[r2SCAN shifted to the HSE06 gap] Cs4RuO5 (No. 5): refractive index at 589 nm (along b) = 1.93, refractive index at 589 nm (at 58° from a) = 1.97, refractive index at 589 nm (at 19° from c) = 2.16